| compound | symmetry | system | functional | remark | result |
|---|---|---|---|---|---|
| Mg4CuGaO6 | P2/m | at 8 gigapascals | DFT-PBEsol | doubtful | hole mass (harmonic mean over directions) 3.236 m_e |
| ScTaO4 | P-4m2 | - | DFT-PBE | - | hole mass (harmonic mean over directions) 1.308 m_e |
| CsKH6HfO6 | R3 | - | DFT-r2SCAN | doubtful | hole mass (harmonic mean over directions) 2.731 m_e |
| ScAl2BN4 | P3m1 | - | DFT-PBEsol | - | hole mass (harmonic mean over directions) 0.997 m_e |
| Hf2ZrTiO8 | Cm | +3% [001] uniaxial strain, lateral dimensions fixed | DFT-PBEsol | - | hole mass (harmonic mean over directions) 2.829 m_e; uniaxial stress, positive in tension 9.376 GPa |
| Al7P2As5 | R3m | - | DFT-PBE | - | hole mass (harmonic mean over directions) 0.273 m_e; shear modulus (Hill average) 41.79 GPa; Young's modulus (Hill average) 104.9 GPa; elastic constant C11 134.8 GPa; elastic constant C12 43.86 GPa |
| Sc5InAlN7 | Cm | -2.4% (001) biaxial strain, out-of-plane dimension fixed | DFT-r2SCAN | - | hole mass (harmonic mean over directions) 0.575 m_e; mean in-plane stress, positive in tension -14.17 GPa |
| CsBiF4 | R-3m | at 1.5 gigapascals | DFT-r2SCAN | - | hole mass (harmonic mean over directions) 1.838 m_e |
| Ga2TeSe | P6_3mc | - | PBE+D3(BJ) | - | hole mass (harmonic mean over directions) 0.150 m_e; shear modulus (Hill average) 17.02 GPa; Young's modulus (Hill average) 42.67 GPa; elastic constant C11 78.01 GPa; elastic constant C12 20.56 GPa |
| SbNbO4 | Cmmm | - | DFT-PBEsol | doubtful | hole mass (harmonic mean over directions) 0.962 m_e |
| TiAsCl | P3m1 | - | r2SCAN+rVV10 | doubtful | hole mass (harmonic mean over directions) 2.688 m_e |
| Zn3In2O6 | R3m | - | DFT-PBEsol | - | hole mass (harmonic mean over directions) 0.697 m_e |
| LiAg3Cl4 | C2/m | - | PBE+D3(BJ) | doubtful: the differences between the cells may be largely numerical noise or rounding | hole mass (harmonic mean over directions) 1.000 m_e |
| MgCdSnGeO6 | R3 | biaxial ε∥ = +1.5%, (0001) plane | DFT-r2SCAN | - | hole mass (harmonic mean over directions) 2.040 m_e; energy relative to the unstrained cell 5.532 meV/atom; mean in-plane stress, positive in tension 5.615 GPa |
| Sc2InAlN4 | Pmmm | at 15 gigapascals | DFT-PBE | - | hole mass (harmonic mean over directions) 0.436 m_e |
| Sb4S3Se3 | P21/m | +0.5% biaxial strain in the (001) plane | PBE+D3(BJ) | - | hole mass (harmonic mean over directions) 0.513 m_e; energy relative to the unstrained cell 0.308 meV/atom; mean in-plane stress, positive in tension 0.419 GPa |
| BiSbS3 | C2 | +2% biaxial strain in the (001) plane | optB88-vdW | - | hole mass (harmonic mean over directions) 0.696 m_e |
| GeSi3O8 | P3 | - | DFT-PBEsol | - | hole mass (harmonic mean over directions) 1.899 m_e |
| CdHgZn2Te4 | Cm | +3% [010] uniaxial strain, lateral dimensions fixed | PBE+D3(BJ) | doubtful: the gap is so narrow that the bands may be inverted | hole mass (harmonic mean over directions) 0.077 m_e |
| SnCO4 | C2 | - | DFT-PBE | - | hole mass (harmonic mean over directions) 4.726 m_e |
| In3Al4P3As4 | R3m | at 1.5 gigapascals | DFT-PBEsol | - | hole mass (harmonic mean over directions) 0.243 m_e |
| Ba3ZrPb2O9 | P-3m1 | - | DFT-PBEsol | doubtful | hole mass (harmonic mean over directions) 1.159 m_e |
| YLuSe2F2 | R-3m | +0.8% biaxial strain in the (0001) plane | r2SCAN+D3(BJ) | - | hole mass (harmonic mean over directions) 0.439 m_e |
| Cs2BaPbCl6 | P4/mmm | at 6 gigapascals | PBE+D3 | - | hole mass (harmonic mean over directions) 0.241 m_e |
| scheelite-type KO4I | - | at the lattice parameters of KO4Br | DFT-r2SCAN | - | hole mass (harmonic mean over directions) 7.468 m_e |
| scheelite-type AgTcO4 | I41/a | +1% uniaxial strain along [001] | DFT-PBEsol | doubtful | hole mass (harmonic mean over directions) 1.978 m_e |
| InS | - | two-dimensional crystal, uniaxial Δa/a0 = -2.4%, with a the shortest lattice vector | PBE+D3(BJ)+SOC | doubtful | hole mass (harmonic mean over directions) 3.616 m_e |
| marcasite FeS2 | - | - | DFT-PBEsol | doubtful | hole mass (harmonic mean over directions) 0.839 m_e |
| GeSi2N4 | Pm | biaxial ε∥ = -3%, (100) plane | DFT-PBEsol | doubtful | hole mass (harmonic mean over directions) 8.435 m_e |
| SnPbBr4 | P2/m | - | SCAN | - | hole mass (harmonic mean over directions) 0.948 m_e |
| alpha-Si3N4 | P31c | +1.6% uniaxial strain along [0001], other dimensions held | DFT-PBEsol | - | hole mass (harmonic mean over directions) 1.458 m_e; energy relative to the unstrained cell 3.523 meV/atom; uniaxial stress, positive in tension 6.834 GPa |
| Ruddlesden-Popper Sr2ZrO4 | I4/mmm | at 4 gigapascals | MS2 | - | hole mass (harmonic mean over directions) 1.473 m_e |